DFT results

crystal & symmetry & theory & result \\
\hline
Ba6ZrO8 & Fm-3m & LDA & cell volume per atom 20.0 Å^3/atom \\
CrSn$_{12}$ & Im$\bar{3}$, #204 & PBEsol & electronic density of states near the Fermi level (within about 0.4 eV) 0.556 states/eV per atom; near-E$_F$ spin polarization 2.95 %; G$_H$ 9.78 GPa; E$_{Hill}$ 27.68 GPa; c$_{11}$ 71.55 GPa; c$_{12}$ 44.99 GPa \\